Simulation summary

compound, symmetry, theory, remark, result, experiment
BeAl2C2, "P-3m1, #164", DFT (r2SCAN), -, mass per unit volume 2.93 g/cm^3; atomisation energy per atom 5.06 eV atom⁻¹, -
bridgmanite (magnesium metasilicate), "Pnma, #62", hybrid DFT (HSE06), -, calculated band-gap energy 8.0 eV, "MgSiO3 (enstatite, Pbca): band gap = 8.8 eV (300 K, normal-incidence specular reflectance)"
Sr2Zn2TiN4, "P-1, #2", DFT (r2SCAN), -, mass per unit volume 4.97 g/cm^3; signed distance to the hull of all other phases (positive above) 63 meV atom⁻¹; atomisation energy per atom 4.27 eV atom⁻¹, -
YNi9In2, "P4/mbm, #127", DFT (r2SCAN), -, mass per unit volume 8.75 g/cm^3; signed distance to the hull of all other phases (positive above) 4 meV atom⁻¹; atomisation energy per atom 4.45 eV atom⁻¹; D(E_F) 0.76 per eV per atom, -
CoNiIr3In2, "P1, #1", DFT (r2SCAN), the magnetic order is undecided, maximum local magnetic moment 2.09 μB; volume magnetization μ_0M 0.30 T; absolute spin polarisation at the Fermi level 18 %; energy change from FM to the most stable non-FM ordering 0.0 meV per magnetic atom, -
MgZnBi, "P-3m1, #164", r2SCAN+rVV10, -, calculated band-gap energy 0.0 eV, -
KZnP, "P6_3/mmc, #194", r2SCAN+rVV10, -, mass per unit volume 3.16 g/cm^3; signed distance to the hull of all other phases (positive above) -103 meV atom⁻¹; atomisation energy per atom 2.64 eV atom⁻¹, -
Ir4B, P21/m, DFT (r2SCAN), -, formation energy from the elements -0.1 eV atom⁻¹, -